DFT (PBEsol) predicts that Mg3ZnBi2Sb2N8 in P1, triclinic has an excess enthalpy over a mechanical mixture of Pmn21 Mg2BiSbN4 and Pmn21 Zn2BiSbN4 of 1.554 meV per atom.